First-principles data

* tetragonal Ba2MnPd3As4 (barium manganese palladium arsenide) (P-4m2): r2SCAN meta-GGA resistivity times mean free path along worst axis 144 ×10⁻¹⁶ Ω m²
* tetragonal ordered LaSn2.5Ge0.5 (I4mm): r2SCAN meta-GGA resistivity times mean free path along worst axis 32.3 ×10⁻¹⁶ Ω m²
* tetragonal Ni2LaSbP (P4/nmm): r2SCAN meta-GGA resistivity times mean free path along worst axis 47.9 ×10⁻¹⁶ Ω m²
* hexagonal Sc3PtIn3Ge2 (scandium platinum indium germanide) (P-62m): r2SCAN meta-GGA resistivity times mean free path along worst axis 24.8 ×10⁻¹⁶ Ω m²
* orthorhombic intermetallic HfNb2Mo (Immm): r2SCAN meta-GGA resistivity times mean free path along worst axis 9.64 ×10⁻¹⁶ Ω m²
* orthorhombic intermetallic CoRh5Ga6 (Immm): r2SCAN meta-GGA resistivity times mean free path along worst axis 22.8 ×10⁻¹⁶ Ω m²
* orthorhombic Pd5Pt6Sb (palladium platinum antimonide) (Immm): r2SCAN meta-GGA resistivity times mean free path along worst axis 11.4 ×10⁻¹⁶ Ω m²
* orthorhombic intermetallic FeRhPd2 (Pmmn): r2SCAN meta-GGA resistivity times mean free path along worst axis 13.7 ×10⁻¹⁶ Ω m², spin polarisation of current 56 %